First-principles data

At the HSE06 on r2SCAN geometries level, an H that isn't a hydroxyl's at interstitial H (charge 0; with a neutral H atom or a hole on O) in a-Ga-Zn-O (cation ratio Ga:Zn = 2:1) (remark: a learned potential made the glass; such forms are almost never the stable ones; some sites aren't minima in HSE06) shows an average isotropic ¹H hyperfine coupling constant over 4 sites of 891 MHz, a lowest ¹H Fermi contact hyperfine coupling among 4 sites of 524 MHz, a maximum ¹H Fermi contact term among 4 sites of 1041 MHz and a ¹H isotropic hyperfine coupling (A_iso) scatter (1σ, N = 4 sites) of 246 MHz.
At the ωB97M-V/SMD//B3LYP-D4 with 12 explicit outer waters level, the aqueous ionization of [Ag(NH2OH)(H2O)2]⁺ to [Ag(NH2OH)(OH)] and H⁺ accompanied by H2O loss (ligand, in any protonation state: hydroxylamine) (remark: this method missed its lab check; the method's mean absolute error on like measurements is 1.6 log units) shows a negative base-10 logarithm of the acid dissociation constant at 25 °C of 9.4 and a Δ_rG° at 25 °C of 53.8 kJ/mol.
At the DFT (r2SCAN) level, a Ga atom (bonded to 4 O; 2.67 Å from the defect) at an O vacancy (charge +2; the missing O was bonded to 1 Ga and 2 Zn; nearest metals Zn at 2.2 Å, Zn at 2.4 Å, Ga at 2.5 Å, Ga at 2.7 Å and Ga at 2.7 Å) in amorphous InGaZnO4 (cooled at 270 K/ps) (remark: such values missed their lab check; a learned potential made the glass; includes a lasting rearrangement of the glass) shows a ⁷¹Ga quadrupolar coupling constant C_Q of -23.0 MHz and an electric field gradient asymmetry parameter of 0.73.
According to HSE06 on r2SCAN geometries, an O atom (bonded to 1 In and 3 Zn at 1.93 to 2.26 Å) in amorphous In-Zn oxide (In:Zn = 1:5) (defect-free, quenched sample 1) (remark: such values missed their lab check; a learned potential made the glass; the sign means little, as η is near 1) has a ¹⁷O quadrupolar coupling constant C_Q of -0.82 MHz.
At the rev-vdW-DF2 level, crystalline Lu(C5H5)3 (molecular crystal, space group P212121, 4 formula units per primitive cell, hypothetical packing copied from the Yb analogue) (remark: this method missed its lab check on differences between like compounds; this functional's sublimation energies depend on the pseudopotentials) shows a vibrationless sublimation energy Δ_subE at 0 K of 120.9 kJ/mol, a ΔH_sub(298 K) of 115.3 kJ/mol, a static sublimation energy without molecular relaxation of 124.1 kJ/mol and a single-molecule energy change on optimisation in vacuo from the solid-state geometry of -3.2 kJ/mol.
According to DFT (r2SCAN), a Ce substitutional on Hf (CeHf) in hafnia (space group Pca21, no. 29) has a Bader charge on Ce for defect charge state q = 0 of 2.41 e, a Bader charge on Ce for defect charge state q = -1 of 2.13 e and a Bader charge on Ce for defect charge state q = -2 of 2.03 e.
According to B2GP-PLYP-D3(BJ)//ωB97X-D3(BJ), the gas-phase dissociative electron attachment e⁻ + TiEt → Ti⁻ + C2H5 (remark: not checked against measurements) has a thermochemical reaction threshold ΔE(0 K) of 1.85 eV.
According to scalar-relativistic r2SCAN, an isolated neutral Cl–Ba atom pair (lowest electronic state found, spin-unrestricted) (remark: spin-contaminated, so the true ground state's may differ) has a number of excess majority-spin electrons at a distance of 0.25 Å of 1 and a number of excess majority-spin electrons at a distance of 0.3 Å of 3.
At the hybrid DFT (HSE06) level, SrSn4 (space group Cmcm) (r2SCAN structure, axes a < c < b) shows a G/A (ballistic) across (001) of 0.480 ×10¹⁵ S/m², a G/A (ballistic) across (100) of 0.594 ×10¹⁵ S/m², a G/A (ballistic) across (010) of 0.475 ×10¹⁵ S/m², a G/A (ballistic) across (110) of 0.584 ×10¹⁵ S/m², a G/A (ballistic) across (101) of 0.564 ×10¹⁵ S/m² and a G/A (ballistic) across (011) of 0.472 ×10¹⁵ S/m².
At the DFT (PBEsol) level, beryllium-doped HfO2, monoclinic P21/c polymorph, 3.12% cation-site substitution, 1.56% of O sites vacant as compensation (clamped to the polar phase's (001) plane at 0% biaxial strain, in its own lowest orientation, one quasi-random Hf31BeO63 cell) (remark: not checked against measurements) shows a calculated bandgap (counting any defect levels) of 3.78 eV.
At the a collision-limit estimate on PBE0-D3(BJ) level, the gas-phase reaction Sb(OMe)3 → Sb(OMe)2 + OMe (remark: not checked against measurements) shows a log10 of an upper bound on the high-pressure rate constant in s⁻¹ at 200 °C of -14.1, a log10 of an upper bound on the high-pressure rate constant in s⁻¹ at 300 °C of -8.4 and a log10 of an upper bound on the high-pressure rate constant in s⁻¹ at 400 °C of -4.4.
According to ωB97X-D3(BJ), gaseous LaCp⁻ (doublet, anion of: (cyclopentadienyl)lanthanum) has a zero point energy (ZPE) of 2.237 eV.
According to DFT (PBEsol), a free-standing (110) nanofilm (thickness 1.8 nm) of cobalt aluminide (space group Pm-3m, no. 221) (9 atomic layers) has a DOS at E_F of 0.395 states/(eV atom).
According to PW6B95-D3(BJ)//ωB97X-D3(BJ), the gas-phase abstraction reaction of H atoms with TiF4 to give TiF3 and HF (remark: the same calculation in ωB97M-V missed its lab check on activation energies) has an activation enthalpy at 298 K relative to the separated reactants on the doublet surface of 73.8 kJ/mol.
According to hybrid DFT (HSE06), interstitial Ag (Ag_i) in alpha-germanium monotelluride (space group R3m, no. 160) (with the pure elements as reservoirs) (remark: a lower state may be missing; not checked against measurements) has an E_form (E_F at midgap) of 1.44 eV, an energetically most favorable charge state, Fermi level halfway between VBM and CBM of 1 e, an energy of formation for net charge +1 with the electron chemical potential at the VBM of 1.07 eV and an energy of formation for net charge -1 with the electron chemical potential at the VBM of 2.07 eV.
At the binary-encounter-Bethe (BEB) theory on Hartree-Fock orbitals with an ωB97M-V threshold level, gaseous ClO2 (name: chlorine dioxide) (remark: not checked against measurements; its ionization threshold is unsure) shows a peak total electron-impact ionisation cross-section of 5.09 Å² and an incident electron energy at maximum ionization cross section of 98 eV.